Compound  Space group  Method  Remark  Result
La2Pd3Ge  R-3m  derived from r2SCAN and from the RPA on formation and cohesion (on r2SCAN's orbitals)  -  abs(ΔEf(RPA) − ΔEf(DFT)) 0.05 eV atom⁻¹
(1 1 0) Ir2RuO6 surface  P4_2/mnm  r2SCAN meta-GGA  -  E_surf 1.64 J/m²
Zr4HfC4  C2/c  r2SCAN meta-GGA  -  cell volume per atom 14.5 Å^3/atom
MoV2Se6  P-3m1  r2SCAN+rVV10  the magnetic order is undecided  magnetic moment 0.00 μB per atom
La2Sr2O5  P-3m1  r2SCAN meta-GGA  -  cell volume per atom 17.2 Å^3/atom
MgZnMo2N4  P-3m1  r2SCAN meta-GGA  -  cell volume per atom 9.7 Å^3/atom
In2B3  P-3m1  r2SCAN meta-GGA  -  heat of formation 0.07 eV atom⁻¹
La2FeTiAsN3  P4/nmm  r2SCAN meta-GGA  -  cell volume per atom 16.0 Å^3/atom